Computed values

- isolated slab with 6 metal-atom layers built from bulk P21/c ZrO2 in the (-111) orientation, with 2 H2O taken up on each face, doped with 1 Si for Zr per 44 Å² cell, dopants in the middle layers: one-shot HSE06 on r2SCAN+rVV10 orbitals and geometries (remark: not checked against measurements) solution energy (taking up α-cristobalite and giving off monoclinic ZrO2) 2.218 eV per Si
- a free-standing (101) film of 6 cation layers cut from tetragonal (P42/nmc) HfO2, indexed on a 3.6 × 3.6 × 5.2 Å cell, with 2 H2O taken up on each face, doped with 1 Si for Hf per 45 Å² cell, dopants in the middle layers: PBEsol on r2SCAN+rVV10 geometries (remark: not checked against measurements) solution energy (taking up α-cristobalite and giving off monoclinic HfO2) 0.768 eV per Si
- isolated slab with 6 metal-atom layers built from bulk P21/c Hf0.5Zr0.5O2 in the (001) orientation, Hf and Zr in alternate planes, 2×1 cell, bare, doped with 1 Si for Hf per 53 Å² cell, dopants in the middle layers: PBEsol on r2SCAN+rVV10 geometries (remark: not checked against measurements) solution energy (taking up α-cristobalite and giving off monoclinic HfO2) 1.257 eV per Si